When a Cu substitutional on Zn (Cu_Zn) in zinc blende ZnS [F-43m, No. 216] is calculated with r2SCAN with HSE06 band edges (remark: further charges may be stable), the unpaired electrons (charge 0) is 1 and the unpaired electrons (charge -1) is 0.00. We ran r2SCAN with HSE06 band edges on a vacancy on the Be sublattice (V_Be) in alpha-beryllium oxide (remark: further charges may be stable) and found that its unpaired electrons (charge -1) is 1 and its unpaired electrons (charge -2) is 0.00. When interstitial Li in CsLiSO4 [Pnma] is calculated with r2SCAN with HSE06 band edges (remark: further charges may be stable; The perfect crystal gains by a distortion that a defect or a carrier set off in another calculation, so it is probably unstable at 0 K, and these numbers are for the undistorted form), the unpaired electrons (charge +1) is 0.00 and the unpaired electrons (charge 0) is 1. When a S substitutional on F (S_F) in Sr2TeF2 [I4/mmm, No. 139] is calculated with r2SCAN with HSE06 band edges (remark: further charges may be stable), the unpaired electrons (charge 0) is 1 and the unpaired electrons (charge -1) is 0.00. When interstitial O in CsTaB2O6 [Pmn21] is calculated with r2SCAN with HSE06 band edges, the unpaired electrons (charge +2) is 2, the unpaired electrons (charge +1) is 1, the unpaired electrons (charge 0) is 0.00 and the unpaired electrons (charge -2) is 0.00. We ran r2SCAN with HSE06 band edges on a Ca antisite on the Ta site (Ca_Ta) in Ca4Ta2O9 [P21/c, No. 14] (on the 4e position, fractional coordinates 0.33, 0.51, 0.16) and found that its unpaired electrons (charge +3) is 0.00, its unpaired electrons (charge +2) is 1, its unpaired electrons (charge +1) is 0.00, its unpaired electrons (charge -1) is 0.00 and its unpaired electrons (charge -3) is 0.00. We ran r2SCAN+rVV10 with HSE06 band edges on Co on Cd's site in wurtzite CdS [P63mc] and found that its unpaired electrons (charge +1) is 4 and its unpaired electrons (charge 0) is 3. When a Li substitutional on Zn (Li_Zn) in ordered Mg0.5Zn0.5Se [Pmn21, No. 31] is calculated with r2SCAN+rVV10 with HSE06 band edges (remark: further charges may be stable), the unpaired electrons (charge 0) is 1 and the unpaired electrons (charge -1) is 0.00. When a vacancy on the K sublattice (V_K) in K2SrP4O12 [I-4, No. 82] is calculated with r2SCAN with HSE06 band edges (remark: further charges may be stable), the unpaired electrons (charge 0) is 1 and the unpaired electrons (charge -1) is 0.00. When a vacancy on the Ga sublattice (V_Ga) in ordered Ga0.5Al0.5Sb [R3m, No. 160] is calculated with r2SCAN+rVV10 with HSE06 band edges, the unpaired electrons (charge -1) is 0.00, the unpaired electrons (charge -2) is 1 and the unpaired electrons (charge -3) is 0.00. We ran r2SCAN with HSE06 band edges on an Al substitutional on Si (Al_Si) in BaSr2MgSi2O8 [P-3m1, No. 164] and found that its unpaired electrons (charge 0) is 1 and its unpaired electrons (charge -1) is 0.00. When a Ti interstitial (Ti_i) in ordered Hf0.5Ti0.5O2 [P-1, No. 2] is calculated with r2SCAN with HSE06 band edges (remark: further charges may be stable), the unpaired electrons (charge +4) is 0.00, the unpaired electrons (charge +3) is 1, the unpaired electrons (charge +2) is 2, the unpaired electrons (charge +1) is 1 and the unpaired electrons (charge 0) is 0.00. We ran r2SCAN with HSE06 band edges on a Sb substitutional on Sn (Sb_Sn) in calcium orthostannate [Pbam, No. 55] (remark: further charges may be stable) and found that its unpaired electrons (charge +1) is 0.00 and its unpaired electrons (charge 0) is 1. When a Ni substitutional on Cu (Ni_Cu) in CuAlTeS [Cc, No. 9] is calculated with r2SCAN with HSE06 band edges, the unpaired electrons (charge +1) is 2, the unpaired electrons (charge 0) is 1 and the unpaired electrons (charge -1) is 0.00. We ran r2SCAN with HSE06 band edges on a Li substitutional on Sr (Li_Sr) in scheelite-type strontium molybdate [I41/a, No. 88] and found that its unpaired electrons (charge +1) is 0.00, its unpaired electrons (charge 0) is 1 and its unpaired electrons (charge -1) is 0.00. When a vacancy on the As sublattice (V_As) in Ba2MgAs2 [Cmc21, No. 36] (Wyckoff site 4a, x = 0, y = 0.44, z = 0.8) is calculated with r2SCAN+rVV10 with HSE06 band edges, the unpaired electrons (charge +2) is 1 and the unpaired electrons (charge +1) is 0.00. When a vacancy on the Ti sublattice (V_Ti) in Bi12TiO20 [I23, No. 197] is calculated with r2SCAN with HSE06 band edges (remark: further charges may be stable), the unpaired electrons (charge +1) is 1 and the unpaired electrons (charge -4) is 0.00. When a Zr substitutional on Al (Zr_Al) in Al7BN8 [Cm, No. 8] (Wyckoff site 4b, x = 0.34, y = 0.24, z = 0.17) is calculated with r2SCAN with HSE06 band edges, the unpaired electrons (charge +1) is 0.00, the unpaired electrons (charge 0) is 1 and the unpaired electrons (charge -1) is 0.00. When a vacancy on the O sublattice (V_O) in Sr4Cu2O7 [P21/c, No. 14] (on the 4e position, fractional coordinates 0.0, 0.51, 0.77) is calculated with r2SCAN with HSE06 band edges (remark: further charges may be stable), the unpaired electrons (charge +1) is 1 and the unpaired electrons (charge 0) is 0.00. We ran r2SCAN+rVV10 with HSE06 band edges on an Al antisite on the Se site (Al_Se) in MgAl2Se4 [R-3m, No. 166] (Wyckoff position 6c at (0, 0, 0.12)) (remark: further charges may be stable) and found that its unpaired electrons (charge +3) is 0.00, its unpaired electrons (charge +2) is 1, its unpaired electrons (charge +1) is 0.00 and its unpaired electrons (charge -1) is 0.00. We ran r2SCAN+rVV10 with HSE06 band edges on a vacancy on the Nb sublattice (V_Nb) in Rb2AgNbS4 [Fddd, No. 70] (remark: further charges may be stable) and found that its unpaired electrons (charge +1) is 0.00, its unpaired electrons (charge 0) is 1 and its unpaired electrons (charge -1) is 0.00. We ran r2SCAN with HSE06 band edges on interstitial Cl in Sr2(CN2)Cl2 [C2/m] (remark: further charges may be stable) and found that its unpaired electrons (charge 0) is 1 and its unpaired electrons (charge -1) is 0.00. We ran r2SCAN with HSE06 band edges on Cu at an interstitial site (Cu_i) in scandium carbodiimide [R-3c, No. 167] and found that its unpaired electrons (charge +2) is 1, its unpaired electrons (charge +1) is 0.00, its unpaired electrons (charge -1) is 0.00 and its unpaired electrons (charge -2) is 1. When Be on B's site in Mg8B5N10I [Imma] (site 8h at 0 0.11 0.1) is calculated with r2SCAN with HSE06 band edges (remark: further charges may be stable), the unpaired electrons (charge 0) is 1 and the unpaired electrons (charge -1) is 0.00. We ran r2SCAN with HSE06 band edges on an Al substitutional on Mg (Al_Mg) in magnesium metagermanate ilmenite (remark: further charges may be stable) and found that its unpaired electrons (charge +1) is 0.00 and its unpaired electrons (charge 0) is 1. We ran r2SCAN with HSE06 band edges on a vacancy on the N sublattice (V_N) in YSc2N3 [P-3m1, No. 164] (Wyckoff site 1b, x = 0, y = 0, z = 0.5) (remark: further charges may be stable; Its formation energy is below zero at every Fermi level, so either the crystal takes up this defect in bulk, or a competing phase that would limit it isn't listed) and found that its unpaired electrons (charge +3) is 0.00 and its unpaired electrons (charge +2) is 1. When a vacancy on the Sc sublattice (V_Sc) in Sc6WO12 [R-3, No. 148] is calculated with r2SCAN with HSE06 band edges, the unpaired electrons (charge +3) is 2, the unpaired electrons (charge +2) is 1, the unpaired electrons (charge +1) is 0.00, the unpaired electrons (charge 0) is 1, the unpaired electrons (charge -1) is 0.00 and the unpaired electrons (charge -3) is 0.00. We ran r2SCAN with HSE06 band edges on interstitial O in BiSc(BO3)2 [R-3] (remark: further charges may be stable) and found that its unpaired electrons (charge +1) is 1, its unpaired electrons (charge 0) is 0.00 and its unpaired electrons (charge -2) is 0.00. When a Li substitutional on Ca (Li_Ca) in Ca2Ge3O8 [C2/m, No. 12] is calculated with r2SCAN with HSE06 band edges (remark: further charges may be stable), the unpaired electrons (charge +1) is 0.00, the unpaired electrons (charge 0) is 1 and the unpaired electrons (charge -1) is 0.00. We ran r2SCAN with HSE06 band edges on W on Nb's site in InNbO4 [C2/m] (remark: further charges may be stable) and found that its unpaired electrons (charge +1) is 0.00 and its unpaired electrons (charge 0) is 1. We ran r2SCAN+rVV10 with HSE06 band edges on a Eu substitutional on K (Eu_K) in K4BeP2 [R-3m, No. 166] (Wyckoff position 6c at (0, 0, 0.21)) (remark: further charges may be stable) and found that its unpaired electrons (charge +2) is 6 and its unpaired electrons (charge +1) is 7. We ran r2SCAN with HSE06 band edges on an O interstitial (O_i) in Ba4Sn3O10 [I4/mmm, No. 139] (remark: further charges may be stable) and found that its unpaired electrons (charge +1) is 1, its unpaired electrons (charge 0) is 0.00 and its unpaired electrons (charge -2) is 0.00.